First-principles data

According to r2SCAN+rVV10, Ca+Sn co-substituted AlN in the zinc blende structure (cation site fractions: Ca 4.17%, Sn 4.17%) (fully relaxed Al44Ca2Sn2N48 supercell, one special quasi-random structure) (remark: not checked against measurements) has an a of 4.423 Å.
At the r2SCAN-D4//ωB97X-D3(BJ) level, the gas-phase dissociative ionization e⁻ + SeMePh → SeMe + Ph⁺ + 2 e⁻ (remark: not checked against measurements) shows a thermochemical reaction threshold ΔE(0 K) of 11.22 eV.
According to r2SCAN with half a core hole, an O atom (neighbours Zn at 1.88 Å (which has 4 O), In at 2.09 Å (5 O), In at 2.13 Å (6 O); 3.49 Å from the defect) at an O vacancy (charge +2; the missing O was bonded to 3 In; nearest metals In at 2.1 Å, In at 2.5 Å, In at 2.8 Å, Zn at 3.0 Å and Zn at 3.3 Å) in amorphous InZnO_x (In/Zn = 2/1) (remark: such values missed their lab check; a learned potential made the glass; includes a lasting rearrangement of the glass) has a ΔE_onset (O K-edge XAS, relative to the same atom without the defect) of -0.44 eV and an O K-edge NEXAFS centroid shift referenced to the same atom without the defect of -0.16 eV.
According to rev-vdW-DF2, the reaction CH4* → CH3* + H* on Si-terminated C54-TiSi2(111) precovered with 10.3 CH3 per nm² (1.36 nm² cell) (remark: this method missed its lab check on clean surfaces' barriers; the surface itself rearranges; the layer rearranges into a lower form than its reference; the layer has a lower arrangement that the search missed; the barrier may be too high, as the path starts above the reactants' lowest state; counts from the reactant's rearranged layer; the top may be too high, as its layer is in a higher form than the reactant's; may include a further rebuilding of the surface) has an Ea from the adsorbed reactant of 3.22 eV.
According to r²SCAN, an O atom (bonded to 1 In and 3 Zn; 3.89 Å from the defect) at interstitial H (charge +1; as a hydroxyl; nearest metals Zn at 2.4 Å, Zn at 2.4 Å, Zn at 2.5 Å, Zn at 2.8 Å and Zn at 2.8 Å) in amorphous InZnO_x (In/Zn = 1/5) (remark: such values missed their lab check; a learned potential made the glass) has a ¹⁷O quadrupolar coupling constant C_Q of 3.40 MHz and an asymmetry parameter of the nuclear quadrupole interaction of 0.73.
According to RPBE//r2SCAN+rVV10, the reaction AsH2* → AsH* + H* (decomposition of an adsorbed fragment; the group's H moves to a surface As atom that is three or more bonds from its site) at two bonded surface atoms (Al-AsH2 and As-H) on otherwise adsorbate-free AlAs(110) surface (1.36 nm² supercell) (remark: r2SCAN+rVV10 missed its lab check on barriers; a lower path may exist) has a ΔE‡ of 1.47 eV and a reverse barrier of 0.52 eV.
According to r²SCAN, an O vacancy with 2 H added, near the interface between amorphous HfO2 and the amorphous SiO2 beneath it (model 2) (z = 0.3 Å into amorphous HfO2, with z = 0 at interface 1) (remark: one site in one model; a metastable level in HSE06; the same calculation in HSE06 missed its lab check) has an Et − Ev (+1/0), a-HfO2 of 0.94 eV.
At the r²SCAN level, N interstitial defect near the interface between SiO2 and the underlying Si3N4 (at a depth of 5.6 Å in amorphous SiO2 from interface 1, first shell of 1 O + 1 Si for defect charge 0 and 1 O + 2 Si for -1) (remark: one site in one model; the same calculation in HSE06 missed its lab check) shows an Et − Ev (0/-1), a-Si3N4 of 1.91 eV.
At the RPBE on rescaled r2SCAN geometries level, a freestanding 1.27 nm (10-10) film of titanium (Ti) (P63/mmc, hexagonal) (10-atomic-layer slab, Ti termination on both sides, each cut 0.85 Å above the adjacent layer, 300 K, current ∥ [0001]) (remark: not checked against measurements; functionals differ widely on its moments) shows a conductance per unit width in the ballistic limit (Fermi energy shifted by -0.2 eV) of 7.34 G₀/nm, a conductance per unit width in the ballistic limit (Fermi energy shifted by -0.1 eV) of 7.65 G₀/nm, a conductance per unit width in the ballistic limit (Fermi energy shifted by +0.1 eV) of 9.95 G₀/nm and a conductance per unit width in the ballistic limit (Fermi energy shifted by +0.2 eV) of 12.0 G₀/nm.
At the rev-vdW-DF2 level, an isolated Au adatom on a freestanding 2H-phase WS2 monolayer biaxially stretched by 2% (remark: not checked against measurements) shows a binding energy of the free neutral atom to the sheet (positive if bound) of 0.84 eV.
According to PBEsol ΔSCF on r2SCAN+rVV10 geometries, a C atom (in a molecule with no bond to the surface; bonded to 3 H and Si; one of 3 alike) of intact adsorbed SiMe3(NMe2) on α-cristobalite SiO2(101) with 4.9 Q³ silanols/nm² (coverage 0.61 × 10¹⁴ cm⁻²) (remark: not checked against measurements) has a C 1s core-level shift relative to C bonded to 3 H and one Si in gas-phase SiMe3(NMe2) of -0.06 eV.
According to r²SCAN, oxygen at an asymmetric Σ75 (3 -4 0)/(2 -11 10) grain boundary with a misorientation of 52.2° in CsCl-type NiAl (most stable arrangement found, 4.88 solute atoms per nm²) (remark: not checked against measurements; the solute changed the boundary's structure; counted from an added atom in the bulk, though it's lower there on a host's site; a lower structure may exist) has a segregation energy from an interstitial site in bulk NiAl (negative if bound) (mean per solute atom) of -3.08 eV.
At the r²SCAN level, a defect pair of In on a lattice site and a Fe interstitial defect in diamond cubic silicon (Fd-3m, cubic) (most favourable atomic arrangement for each defect charge) (remark: one charge would lose its carrier to a band) shows a (+/0) donor level above the valence band of -0.07 eV, a d(ET − EV)/dp, +1/0 level of -9 meV/GPa and a pressure coefficient of the (+1/0) transition level relative to the conduction band, as depth below the CBM of -8 meV/GPa.
According to rev-vdW-DF2, the reaction CH3NC(CH2)NCH2* → CH3NC(CH2)N* + CH2* on Al/Cu-terminated θ-CuAl2(101) has a d(C–N) at the transition state for the bond being cleaved of 2.14 Å, a magnitude of the imaginary frequency at the transition state in the rigid-slab approximation of 372 1/cm, a total net Bader charge of the adsorbed species in the TS geometry of -2.52 e and a ZPE correction to Ea,fwd of -0.10 eV.
According to rev-vdW-DF2, cleavage of WF6* into WF5* + F* on a tetragonal WSi2(112) slab terminated by Si and pre-covered by 4.8 CH3 per nm² (supercell area of 1.24 nm²) (remark: the layer rearranges into a higher form than its reference, and a lower one may exist; DFT didn't follow the whole path) has a d(W–F) at the transition state for the bond being cleaved of 2.82 Å, a magnitude of the imaginary frequency at the transition state in the rigid-slab approximation of 117 1/cm, a total net Bader charge of the adsorbed species in the TS geometry of -1.29 e and a ZPE correction to Ea,fwd of -0.03 eV.
At the HSE06 (partly with r2SCAN force constants) + T-matrix level, a Si interstitial defect in wurtzite aluminum nitride (charge state +4) (remark: not checked against measurements; the defect's scattering is probably a little low; a charged defect's resonance can depend on the cell's size; rough, as an atom is too loosely held to be harmonic) shows a lowest resonant phonon-scattering frequency, sharp or broad, from the scattering phase shifts of 1.8 THz.